With r2SCAN, we obtain for Sr2CePuO6 (P21/c) a net moment of 0.40 μB per atom.
Calculations on SrCoP (P4/nmm, tetragonal) with r2SCAN+rVV10 yield an electrons per atom (filled shells, Co 3d) of 8.0, a band centre from the Fermi level (filled shells, Co 3d) of -2.26 eV, an electrons per atom (filled shells, P 3p) of 4.1 and a band centre from the Fermi level (filled shells, P 3p) of -4.35 eV.
Calculations on CaYRhGa (Amm2, orthorhombic) with r2SCAN yield a permittivity at 633 nm (ε1) of -6.8 and a permittivity at 633 nm (ε2) of 17.
Calculations on BiMn₂O₅ (Pbam, orthorhombic) with r2SCAN+U yield a hole mass (along b) of 1.3 m_e and a hole mass (along c) of 7.2 m_e.
Calculations on Ni₃IrTe₈ (C2/m, monoclinic) with r2SCAN+rVV10 yield a reflectance (450 nm) of 52 %, a reflectance (550 nm) of 58 %, a reflectance (633 nm) of 61 % and a reflectance (650 nm) of 62 %.
With r2SCAN, we obtain for GdMgPd (P6̄2m, hexagonal) a resistivity times mean free path along worst axis of 24.9 ×10⁻¹⁶ Ω m² and a spin polarisation of current of 7 %.
Calculations on FeUSe₃ (Cmcm, orthorhombic) with r2SCAN yield an electron density of states mass of 8.3 m_e, an effective density of conduction states at 300 K of 6.1e+20 per cm³, a distance to the next conduction band of its spin of 0.00 eV, a hole mass of 3.5 m_e, a hole density of states mass of 4.5 m_e and an effective density of valence states at 300 K of 2.4e+20 per cm³.
Calculations on KH2F4 (P-1) with r2SCAN+rVV10 yield a volume of 12.2 Å³ per atom.
With r2SCAN, we obtain for CaY₃Zn₄ (P4/mmm, tetragonal) a nearest neighbours (Y–Zn) of 3.07 Å and a nearest neighbours (Ca–Zn) of 3.13 Å.
Calculations on Zr2PtAuAl2 (P-6m2) with r2SCAN yield an electrons per atom (filled shells, Zr 4d) of 3.0, a band centre from the Fermi level (filled shells, Zr 4d) of -2.38 eV, an electrons per atom (filled shells, Pt 5d) of 8.9, a band centre from the Fermi level (filled shells, Pt 5d) of -3.92 eV, an electrons per atom (filled shells, Au 5d) of 9.5 and a band centre from the Fermi level (filled shells, Au 5d) of -5.61 eV.
With r2SCAN, we obtain for ScIrCuAl (F4̄3m, cubic) a colour CIELAB (L*) of 68, a colour CIELAB (a*) of 10, a colour CIELAB (b*) of -2 and a colour CIELAB (C*) of 10.
With r2SCAN+rVV10, we obtain for Er₄OsBr₄ (C2/c, monoclinic) a distance to the next valence band of 0.01 eV.
Calculations on YBiTe₃ (P2₁/m, monoclinic) with r2SCAN+rVV10 yield an elastic constant (C46) of 4.6 GPa.
With r2SCAN+rVV10 shifted to the HSE06 gap, we obtain for AuGaSe₂ (P4₂/m, tetragonal) a refractive index at 589 nm (across c) of 2.54 and a refractive index at 589 nm (along c) of 2.61.
Calculations on the 119Sn Mössbauer resonance in LaZnSn (P6₃/mmc, hexagonal) with r2SCAN yield an isomer shift against CaSnO3 or SnO2 (Sn) of 1.69 mm/s, a quadrupole splitting (Sn) of 0.41 mm/s, a field gradient Vzz (Sn) of -4.93 ×10²¹ V/m² and a field gradient's asymmetry (Sn) of 0.00.
With r2SCAN+U, we obtain for BaSr7Mn3Ti5O24 (Cm) a nearest neighbours (Mn–O) of 1.90 Å, a nearest neighbours (Ti–O) of 1.92 Å, a nearest neighbours (Sr–O) of 2.66 Å and a nearest neighbours (Ba–O) of 2.77 Å.